DFT results

reaction Ru(PhEt)(chd)* → Ru(chd)* + PhEt* on Ru(10-15) precovered with 1.2 PhEt per nm², 1.69 nm² cell, PhEt: ethylbenzene, chd: 1,3-cyclohexadiene
functional: harmonic transition-state theory on optB88-vdW//rev-vdW-DF2
remark: the same calculation in rev-vdW-DF2 missed its lab check on clean surfaces' barriers; the saddle has no imaginary mode on a rigid slab; may be too fast, as any rise to the separated fragments isn't counted
log10 of the reaction probability per collision from the gas (300 °C, if the layer doesn't block it): 0.0